Calculated properties

compound & space group & system & theory & remark & work function [eV] \\
\hline
Ga2 Ir1 Ti5 & I4/mmm & (100) surface plane, film thickness 6.8 Å & HSE06 & - & 4.48 \\
UCoGe & Pnma & (010) surface, 8.7 Å film & PBEsol & - & 3.85 \\
Nb5Te4 & I4/m & (101) surface, 10.3 Å film & LDA & - & 4.18 \\
Ga2 Pd1 Sc3 & P4/mmm & (101) surface plane, film thickness 6.3 Å & HISS & - & 3.99 \\
S5 Sc5 Si1 & C2/m & (100) surface plane, film thickness 5.5 Å & BEEF-vdW & - & 4.19 \\
Ge1 Mn1 Sc1 & I4/mmm & (001) surface plane, film thickness 6.7 Å & LDA & - & 3.54 \\
Ag1 Al2 Pt1 Ti2 & P-6m2 & (11-20) surface plane, film thickness 8.8 Å & HSE03 & - & 4.71 \\
Ag2 Co3 Cu2 & I4mm & (100) surface plane, film thickness 5.3 Å & BLYP & - & 4.01 \\
In1 Sn1 Zn1 & F-43m & (110) surface plane, film thickness 18.6 Å & r²SCAN & - & 4.18 \\
Cu2 La3 Zn7 & C2/m & (100) surface plane, film thickness 4.4 Å & r2SCAN+SOC & - & 3.16 \\
As1 Se3 Ti3 & P63/m & (0001) surface plane, film thickness 8.8 Å & PBEsol & - & 4.49 \\
PtAuGa2 & - & (110) film, about 9 Å thick (on the ordered crystal's own axes), with In for the outermost Ga & r²SCAN & - & 4.09 \\
Al3 V5 & I-4m2 & (100) surface plane, film thickness 5.5 Å & PBEsol & - & 4.62 \\
Pt2 Te1 & P63/mmc & (11-20) surface plane, film thickness 7.8 Å & HSE06 & - & 5.03 \\
Rh1 Sn4 & I41/acd & (110) surface plane, film thickness 8.9 Å & SG4 & - & 4.17 \\
Ir1 Ni1 & I41/amd & (100) surface plane, film thickness 5.4 Å & vdW-DF-C09 & - & 5.06 \\
LaYBC2 & I4mm & (100) surface, 7.5 Å film & WC & doubtful: the cells may differ in a second way, such as a distortion that only some of them made, so their differences needn't come from the stated change & 2.74 \\
Mg1 P1 Pd3 & - & film with its surfaces parallel to the (010) planes, slab thickness of about 8 Å, surface indexed in the ordered cell & r²SCAN & - & 4.54 \\
ScRhCoIn & F-43m & (110) surface, 11.0 Å film & r2SCAN+rVV10 & - & 4.29 \\
Ba3 Ge4 In2 & C2/m & (001) surface plane, film thickness 17.4 Å & r2SCAN+SOC & - & 3.53 \\
MgLaCu2 & - & (10-10) film, about 8 Å thick, with Au for the outermost Cu & r²SCAN & - & 3.31 \\
Mo4Cr & I4/m & (110) surface, 4.9 Å film & r²SCAN & - & 4.23 \\
Co3 Sc2 Si1 & P63/mmc & (10-10) surface plane, film thickness 4.3 Å & PBEsol+SOC & - & 3.44 \\
PtCu3 & R-3m & (11-20) surface, 6.6 Å film & N12 & - & 4.27 \\
Ga1 Mg1 Pd2 & Fm-3m & (110) surface plane, film thickness 8.7 Å & r2SCAN-L & - & 4.41 \\
V2Mo5 & C2/m & (100) surface, 9.6 Å film & r²SCAN & - & 4.15 \\
Sr1 Zn2 & P63/mmc & (10-10) surface plane, film thickness 10.0 Å & r²SCAN & - & 2.40 \\
Cu4 Pd5 & I4/mmm & (110) surface plane, film thickness 22.7 Å & HSE06 & - & 5.00 \\
As1 Ni5 Te2 & I4/mmm & isolated sheet, 2L & r2SCAN+D3(BJ) & - & 4.24 \\
cubic double perovskite Ba2YMoO6 & - & (110) surface plane, film thickness 8.8 Å & LDA & - & 2.81 \\
Ca2 Cu1 Ni1 & R3m & (11-20) surface plane, film thickness 8.1 Å & r²SCAN & - & 3.00 \\
Ca1 Ge1 Zn1 & P63/mmc & (11-20) surface plane, film thickness 6.4 Å & r²SCAN & - & 4.11 \\